Within PBEsol, the (11-20) surface of Zn3Re4Si5O6N10 (R3m) is found to have a surface energy of 2.16 J/m^2.